Crystal & Symmetry & System & Theory & Result \\
\hline
La3RuI3 & P21/m & 99Ru Mössbauer spectrum & r2SCAN+rVV10 & isomer shift against Ru metal (Ru) 0.50 mm/s; quadrupole coupling (Ru) 1.05 mm/s; field gradient Vzz (Ru) 13.6 ×10²¹ V/m²; field gradient's asymmetry (Ru) 0.39 \\
Ag$_4$In$_2$MgSr & No. 166 & - & r²SCAN & states at the Fermi level per eV per atom of its element (Sr 4d) 0.60; states at the Fermi level per eV per atom of its element (Ag 4d) 0.044; states at the Fermi level per eV per atom of its element (In 5s) 0.061; states at the Fermi level per eV per atom of its element (In 5p) 0.62 \\